Computed values

LDA predicts that a sheet of HfSeTe (P3m1) (3 layers) (remark: doubtful) has a work function of 5.13 eV.

r2SCAN+SOC gives the (100) surface of YRu2P2 (I4/mmm, no. 139) (film thickness 6.0 Å) a work function of 4.17 eV.

r2SCAN+rVV10 gives the (10-10) surface of MoRuP (P-62m, no. 189) (film thickness 15.7 Å) a work function of 4.13 eV.

r²SCAN gives the (010) surface of TiNiS2 (Imm2) (11.2 Å film) a work function of 5.12 eV.